Formula & Case & Method & Remark & Result \\
\hline
bare amorphous InGaZnO$_{4}$ substrate & surface Zn atom (bonded to 3 O, and to Cl of the adsorbate; 1.5 Å below the adsorbate-free surface's top heavy atom) beside intact adsorbed Cl2, adsorbed at an areal density of 0.86/nm² & r²SCAN on r²SCAN+rVV10 geometries & one small patch, and a learned potential made the glass; partly dissociated, with a bond stretched by over 18%; at best metastable, as a reacted form is lower & Bader charge of Zn (ground state) 1.30 e; Bader charge of Zn (with the core hole, counting its charge) 1.89 e \\
adsorbate-free wurtzite-type ZnO(10$\bar{1}$0) & surface Zn atom (bonded to 3 O, and to Cl of the adsorbate; level with the adsorbate-free surface's top heavy atom; one of 4 alike) beside the adsorbed product of the step HfCl4 → HfCl3* + Cl*, adsorbed at an areal density of 0.75/nm² & r²SCAN on r²SCAN+rVV10 geometries & the product may have lower forms & Bader charge of Zn (ground state) 1.24 e; Bader charge of Zn (with the core hole, counting its charge) 1.83 e; range of the initial-state Zn 2p3/2 shifts over the like atoms (highest less lowest) 0.65 eV \\